| formula | case | method | remark | result |
|---|---|---|---|---|
| β-Si3N4(0001) with 6.0 OH and 6.0 NH per nm², carrying the product of O-H* + RuCpEt(CO)2 → O-Ru(C5H5)(CO)2* + C2H6 | reaction Ru(C5H5)(CO)2* + H2 → RuH(CO)2* + CpH, 1.50 nm² cell | r2SCAN+rVV10 | not checked against measurements; a lower path may exist; the slab has a lower form | activation barrier (from the adsorbed state) 1.92 eV; transition-state energy (relative to the separated reactants) 1.84 eV |
| Si(100)-(2×1), with one H on each dimer atom, carrying the product of Mo(PhEt)2 → Mo(PhEt)* + PhEt (with further changes of bonds) | reaction MoH2(PhEt)* + H2 → MoH3(PhEt·H)*, 1.18 nm² cell | ωB97M-V//r2SCAN+rVV10 | not checked against measurements; a lower path may exist; the precursor's own reaction is doubtful | activation barrier (from the adsorbed state) 1.73 eV; transition-state energy (relative to the separated reactants) 1.61 eV |
| Ru(0001) (clean surface) | reaction CH3S* + H2 → MeSH + H* at a full inhibitor layer of methanethiol (bound by MeSH → CH3S* + ½ H2; 6.3 per nm²), 1.57 nm² cell | rev-vdW-DF2//r2SCAN+rVV10 | r2SCAN+rVV10 missed its lab check on layers' densities and losses | activation barrier (from the adsorbed state) 0.72 eV; transition-state energy (relative to the separated reactants) 0.70 eV; largest barrier from a minimum on the path itself 0.92 eV; reaction energy (from the separated reactants to the adsorbed products) 0.51 eV; reaction energy (from the separated reactants to the separated products) 1.45 eV; desorption energy of the gaseous product 0.94 eV |
| methyl-terminated amorphous SiO₂ with residual OH (2.8 Si-CH₃ and 1.4 OH per nm²), a model of SiOCH | reaction OH* + PhPO3H2 → C6H6O3P* + H2O (PhPO3H2 = phenylphosphonic acid), 1.45 nm² cell | HSE06-D3(BJ)//r2SCAN+rVV10 | r2SCAN+rVV10 missed its lab check on barriers; a higher saddle may lie on the way; one patch of a glass that a learned potential made; the slab may have a lower form | activation barrier (from the adsorbed state) 1.07 eV; transition-state energy (relative to the separated reactants) -0.48 eV |
| bare TiN(100) | reaction MoO2(acac)2 → C10H13MoO6* + H* (by C-H scission, with the H going to the surface's N; MoO2(acac)2 = bis(acetylacetonato)dioxomolybdenum), 1.78 nm² cell | r2SCAN+rVV10 | this method missed its lab check on barriers; crowded by its periodic images; the adsorbed molecule has a nearly broken bond | activation barrier (from the adsorbed state) 1.09 eV |
| amorphous HfO₂ film surface with an areal OH density of 6.7/nm² | reaction C2H6ClOSi* + H* → C2H7ClOSi at a full inhibitor layer of dichlorodimethylsilane (bound by SiMe2Cl2 + H* → SiC2H6Cl* + HCl; 3.3 per nm²), 1.19 nm² cell | HSE06-D3(BJ)//r2SCAN+rVV10 | r2SCAN+rVV10 missed its lab check on layers' densities and losses; one patch of a glass that a learned potential made; the saddle may be that of another motion | activation barrier 0.78 eV; largest barrier from a minimum on the path itself 0.88 eV |
| amorphous Al₂O₃ film surface with an areal OH density of 7.2/nm² | reaction butanal → butanal* (bound by its C and its O, with one of the surface's OH pulled off it and onto the C in the product's settled form), 1.11 nm² cell | r2SCAN+rVV10 | this method missed its lab check on barriers; includes a surface proton's move; one patch of a glass that a learned potential made; the slab has a lower form | activation barrier (from the adsorbed state) 1.43 eV |
| Si₀.₅Ge₀.₅(100) with Si–Ge dimers each carrying OH on the Si and H on the Ge, the OH alternating sides along the row | reaction Ru(EtCp)2 → Ru(EtCp)* + EtCp* (with further changes of bonds, opening one of the surface's Si-Ge bonds; Ru(EtCp)2 = bis(ethylcyclopentadienyl)ruthenium), 1.22 nm² cell | HSE06-D3(BJ)//r2SCAN+rVV10 | r2SCAN+rVV10 missed its lab check on barriers; a higher saddle may lie on the way; one random arrangement of the alloy | activation barrier (from the adsorbed state) 3.57 eV; transition-state energy (relative to the separated reactants) 2.50 eV |